Calculated properties

Calculations on Al1 Ga1 S1 Se2 in Cc, #9 with r2SCAN meta-GGA yield a calculated band gap of 2.26 eV.